Crystal & System & Theory & Remark & Core-level Co 2p3/2 binding energy (from the Fermi level, calibrated to one measured line) [eV] \\
\hline
bare Co(0001) surface & surface Co atom (bonded to 9 Co, and to Cl and Mo of the adsorbate; 0.1 Å above the adsorbate-free surface's top heavy atom; one of 2 alike) beside the adsorbed product of the step MoCl3* → MoCl2* + Cl* (earlier: MoCl5 dissociates at its bond to Cl, then the fragment gives Cl to the face), adsorption density 1.19 nm⁻² & r2SCAN ΔSCF on r2SCAN+rVV10 geometries & its lab check passed, but had no case like this; its calibration, in a metal, may not carry over; the product may have lower forms; about the mean of a spin-split line & 778.32 \\